DFT results

compound & symmetry & case & functional & remark & result \\
\hline
L10 manganese aluminum & - & - & DFT (r2SCAN) & - & cell volume per atom 13.9 Å³/atom \\
neutral OV center in 3C-SiC under (+2, +2, −2)% strain & - & - & ΔSCF r2SCAN & - & zero-phonon line energy 0.9566 eV \\
4H-SiC, doped with 10^18.7 cm⁻³ Al, grown at 1600 °C with anion share 1 and 10^0 bar of hydrogen & - & - & VASP (PBEsol with hybrid band edges) & hydrogen from H2 or its compound with the anion, whichever gives it the lower chemical potential & log10 of the free hole concentration p in cm⁻³ 16.39; decimal logarithm of the compensation charge density in cm⁻³ 14.91; thermodynamic supersaturation -0.497 eV \\
Th16As2O29 & I-42m & Sc on Th's site & the study of a defect (r2SCAN, along one configuration coordinate) & - & defect emission linewidth (FWHM) at T = 300 K 0.52 eV; Huang–Rhys parameter S of the defect center 16.5 \\
TiC/HfO₂ (1.8 nm)/SiO₂ (0.74 nm) stack with 1 Al in the cap plane, 2 N in the O plane and 4 Hf in the contact plane & - & - & PBEsol interface lineup with HSE06 oxide band edges & - & effective work function 4.26 eV \\
Pt/Pd(111) surface strained by −1.5% & - & - & RPBE with the computational hydrogen electrode & - & overpotential for oxygen electroreduction 0.490 V; overpotential for the hydrogen evolution reaction 0.22 V \\
body-centered cubic tungsten & - & - & DFT-PBE & - & E_f 0.00 eV/atom \\
TiOs₂Be₂ & I4/mmm & - & DFT (r2SCAN) & - & cell volume per atom 12.1 Å³/atom \\
zinc orthovanadate & Imm2 & - & DFT (r2SCAN) & - & E_f -2.08 eV/atom \\
ThCoGa₄ & Cmcm & (010) face, spin-paired calculation & r2SCAN+rVV10 & - & surface energy σ 1.54 J/m² \\
Ca₃PtN & Pm3̄m & (110) face & r2SCAN+rVV10 & - & vacuum work function 2.68 eV \\
a hole in MgO at strains of +1% and −1% & - & - & our DFT code (PBEsol with a tuned U) & - & polaron self-trapping energy 0.298 eV; hopping activation energy E_a 0.404 eV \\
Nb-doped (10^19.5 cm⁻³) WSe₂ alloyed with 40% WS₂ and grown at 700 °C with an anion share of 0.8 & - & - & HSE06 defect energies with mass action & an upper limit & decimal logarithm of the compensation charge density in cm⁻³ 12 \\
KCa₂CuCl₆ & R3 & - & rev-vdW-DF2 & - & mass density 2.46 g/cm^3; formation energy ΔE_cp relative to the most competing phases 73 meV/atom \\
Ag3IBr2 & Immm & - & DFT (r2SCAN) & - & cell volume per atom 25.7 Å³/atom \\
Al2O3: the α-Al2O3(0001) surface with 2 F, 2 O and 2 H added, structure 77cd16 & - & - & our DFT code (PBEsol) & - & E_rel (start = 0) -2.55 eV \\
ScHf10N12 & C2/m & (110) surface & DFT (r2SCAN) & - & vacuum work function 2.81 eV \\
ZnTe:As ([As] = 10^18.35 cm⁻³, growth temperature 950 °C, anion share 0.42) & - & - & our DFT code (r2SCAN) & an upper limit & decimal logarithm of the compensation charge density in cm⁻³ 12 \\
compound TiN (B₁) with nitrogen richness equal to 0.5 & - & - & DFT-PBE & - & average work function 2.89 eV; work function spread 0 meV; average surface stress 3.98 N/m \\
Si: silicon with 1 As and 1 C added, and 3 Si removed, structure 323f51 & - & - & our DFT code (PBEsol) & - & E_rel (start = 0) -0.24 eV \\
α-lithium nitride & - & - & DFT (r2SCAN) & - & computed smallest valence-to-conduction band separation at the same k-point 1.69 eV \\
0.7-µm-thick Al₃InAsP₃ layer doped at 1 × 10¹⁵ cm⁻³ & - & - & VASP (mBJ) & - & reverse breakdown voltage V_BR 50.0 V; impact-ionization threshold energy of electrons E_th,e 3.60 eV; electron drift velocity at breakdown 0.597 10⁷ cm/s \\
Pd₄PbGeAs₂ & Imm2 & - & r2SCAN+rVV10 & - & E_f -0.36 eV/atom \\
Ruddlesden–Popper NaYTiO₄ & P4̄2₁m & - & an optimally tuned hybrid with spin-orbit coupling & - & computed band gap 5.05 eV \\
titanite-type CaSi₂O₅ & - & - & DFT (r2SCAN) & - & mass density 3.64 g/cm^3; formation energy ΔE_cp relative to the most competing phases 61 meV/atom; cohesive energy of the solid 6.32 eV/atom \\
IrB3S3 & Cmc21 & (101) surface & DFT (r2SCAN) & may be polar & surface energy σ 1.21 J/m² \\
Rh₂CuGe & Fm3̄m & - & DFT (r2SCAN) & - & net magnetization 0.00 μB/atom \\
Ba₅Ta₂O₁₀ & C2 & - & DFT (r2SCAN) & - & net magnetization 0.00 μB/atom \\
DyZrGa6 & Fm-3m & - & BEEF-vdW & - & cell volume per atom 18.8 Å³/atom \\
Dy₅Pd₂Tl & I4/mcm & - & DFT (r2SCAN) & 4f moments left out; the magnetic order is undecided & net magnetization 0.09 μB/atom \\
BaIr6B3 & P-6m2 & - & DFT (r2SCAN) & - & E_f -0.12 eV/atom \\
Ba5Cl2F8 & R3m & - & DFT (r2SCAN) & - & cell volume per atom 20.9 Å³/atom \\